Calculated properties

TiSn$_3$S$_7$Se, neutral Se-on-S antisite ($\mathrm{Se_{S}}$) (site 3 of 5) in a sheet, calculated in a cell of 36 atoms by r²SCAN -> thickness excluding van der Waals radii 3.111 Å, mean radial shift ⟨Δr⟩ of the defect's first neighbours (negative if inward) 0.005 Å, largest host-atom relaxation distance 0.037 Å
As4S3Se3, neutral Se vacancy (site 3 of 3) in a sheet, 30-atom cell by GGA-PBE -> thickness excluding van der Waals radii 5.757 Å, mean radial shift ⟨Δr⟩ of the defect's first neighbours (negative if inward) -0.099 Å, largest host-atom relaxation distance 0.563 Å
LuH$_2$ (lutetium dihydride), (111) slab, roughly 14 Å in thickness, outermost H sites occupied by N by GGA-PBE -> thickness excluding van der Waals radii 13.60 Å, nearest-neighbour distance from a substitution site to the rest of the slab 2.134 Å
YCl (yttrium monochloride), Cl-site S ($\mathrm{S_{Cl}}$) in a sheet, doped with 5.56% sulfur by r²SCAN -> thickness excluding van der Waals radii 6.403 Å, avg. dopant–NN distance (3 neighbors) 2.610 Å, relative variation of the area per atom 2.237 %
BiSb3Se2Te4, neutral Se vacancy (next to 2 Bi and 4 Sb) in a sheet, 20-atom cell by GGA-PBE -> thickness excluding van der Waals radii 7.100 Å, mean radial shift ⟨Δr⟩ of the defect's first neighbours (negative if inward) -0.105 Å, largest host-atom relaxation distance 0.255 Å
P (phosphorus), Sb substitutional ($\mathrm{Sb_{P}}$) in a sheet, +0.8% in-plane biaxial strain, 6.25% Sb doping by GGA-PBE -> thickness excluding van der Waals radii 2.602 Å, avg. dopant–NN distance (3 neighbors) 2.567 Å, relative variation of the area per atom 0.000 %
LiOH (lithium hydroxide) (space group P4/nmm), 2D form, 2-layer by rev-vdW-DF2 -> thickness excluding van der Waals radii 7.980 Å, mean spacing of neighbouring layers 4.330 Å
ordered In$_{0.5}$Ga$_{0.5}$Te, neutral In-on-Te antisite ($\mathrm{In_{Te}}$) (next to 3 Ga) in a sheet, calculated in a cell of 36 atoms by GGA-PBEsol -> thickness excluding van der Waals radii 5.360 Å, mean radial shift ⟨Δr⟩ of the defect's first neighbours (negative if inward) 0.141 Å, largest host-atom relaxation distance 0.192 Å
TaMoSe4, neutral Se vacancy (next to 2 Mo and 1 Ta) in a sheet, 36-atom cell by GGA-PBE -> thickness excluding van der Waals radii 3.449 Å, mean radial shift ⟨Δr⟩ of the defect's first neighbours (negative if inward) 0.240 Å, largest host-atom relaxation distance 0.570 Å
ZrPI, I-site Te ($\mathrm{Te_{I}}$) in a sheet, doped with 6.25% tellurium by r²SCAN -> thickness excluding van der Waals radii 3.295 Å, avg. dopant–NN distance (3 neighbors) 2.971 Å, relative variation of the area per atom -0.560 %
ordered HfTe$_{1.5}$S$_{1.5}$, Hf-site Zr ($\mathrm{Zr_{Hf}}$) (10-fold site) in a sheet, +1% in-plane biaxial strain, 8.33% Zr doping by GGA-PBEsol -> thickness excluding van der Waals radii 6.402 Å, avg. dopant–NN distance (2 neighbors) 2.609 Å, relative variation of the area per atom 0.000 %
AlSb (aluminum antimonide), neutral vacancy on the Sb sublattice ($\mathrm{V_{Sb}}$) in a sheet, calculated in a cell of 36 atoms by GGA-PBEsol -> thickness excluding van der Waals radii 6.282 Å, mean radial shift ⟨Δr⟩ of the defect's first neighbours (negative if inward) -0.208 Å, largest host-atom relaxation distance 0.331 Å
InGa5S6, sheet by GGA-PBEsol -> thickness excluding van der Waals radii 4.704 Å, lattice parameter a 6.250 Å, mean nearest-neighbour (NN) distance of indium for a coordination number of 4 2.520 Å, mean nearest-neighbour (NN) distance of gallium for a coordination number of 4 2.368 Å
Bi$_2$Sb$_2$SeS$_3$Te$_2$, neutral vacancy on the S sublattice ($\mathrm{V_{S}}$) (site 1 of 3) in a sheet, calculated in a cell of 20 atoms by GGA-PBE -> thickness excluding van der Waals radii 7.125 Å, mean radial shift ⟨Δr⟩ of the defect's first neighbours (negative if inward) -0.052 Å, largest host-atom relaxation distance 0.267 Å
Zr$_2$TiSe$_6$, neutral vacancy on the Ti sublattice ($\mathrm{V_{Ti}}$) in a sheet, calculated in a cell of 36 atoms by GGA-PBE -> thickness excluding van der Waals radii 3.165 Å, mean radial shift ⟨Δr⟩ of the defect's first neighbours (negative if inward) 0.145 Å, largest host-atom relaxation distance 0.177 Å
Mo$_4$SeS$_3$Te$_4$, neutral vacancy on the Mo sublattice ($\mathrm{V_{Mo}}$) (next to 2 S, 1 Se and 3 Te) in a sheet, calculated in a cell of 36 atoms by GGA-PBEsol -> thickness excluding van der Waals radii 3.665 Å, mean radial shift ⟨Δr⟩ of the defect's first neighbours (negative if inward) -0.035 Å, largest host-atom relaxation distance 0.348 Å
Fe$_4$Ni, (001) slab, ca. 7 Å thick by GGA-PBE (remark: doubtful) -> thickness excluding van der Waals radii 5.553 Å
GeIn2Te4, neutral Te-on-In antisite in a sheet, 28-atom cell by r²SCAN -> thickness excluding van der Waals radii 10.45 Å
TaSe$_2$ (tantalum diselenide), neutral vacancy on the Ta sublattice ($\mathrm{V_{Ta}}$) in a sheet, calculated in a cell of 36 atoms by GGA-PBE -> thickness excluding van der Waals radii 3.305 Å, mean radial shift ⟨Δr⟩ of the defect's first neighbours (negative if inward) -0.017 Å, largest host-atom relaxation distance 0.109 Å
pyrochroite H$_2$MnO$_2$, 2D form, 3-layer by rev-vdW-DF2 (remark: not the ground state) -> thickness excluding van der Waals radii 13.38 Å, mean spacing of neighbouring layers 4.646 Å
GeYSbTe4, neutral Sb vacancy in a sheet, 28-atom cell by rVV10 -> thickness excluding van der Waals radii 11.46 Å, mean radial shift ⟨Δr⟩ of the defect's first neighbours (negative if inward) 0.006 Å, largest host-atom relaxation distance 0.168 Å
WS$_2$ (tungsten disulfide), neutral vacancy on the W sublattice ($\mathrm{V_{W}}$) in a sheet, calculated in a cell of 36 atoms by GGA-PBEsol -> thickness excluding van der Waals radii 3.137 Å, mean radial shift ⟨Δr⟩ of the defect's first neighbours (negative if inward) 0.034 Å, largest host-atom relaxation distance 0.055 Å
Ge$_3$Si$_3$P$_4$As$_2$, As-site S ($\mathrm{S_{As}}$) (next to 2 Ge and 1 Si) in a sheet, doped with 25% sulfur by GGA-PBEsol -> thickness excluding van der Waals radii 5.136 Å, avg. dopant–NN distance (3 neighbors) 2.332 Å, relative variation of the area per atom -0.256 %
W$_2$MoS$_6$, neutral vacancy on the W sublattice ($\mathrm{V_{W}}$) (site 1 of 2) in a sheet, calculated in a cell of 27 atoms by LDA -> thickness excluding van der Waals radii 3.123 Å, mean radial shift ⟨Δr⟩ of the defect's first neighbours (negative if inward) -0.020 Å, largest host-atom relaxation distance 0.064 Å